DFT results

With rev-vdW-DF2//r2SCAN+rVV10, we obtain for MeSO3H adsorbed on Si(100)-(2×1), with one Cl on each dimer atom (associative (non-dissociative) adsorption at 0.85 nm⁻²) (remark: not checked against measurements) an Ead (negative values indicate attraction to the surface) of -0.26 eV.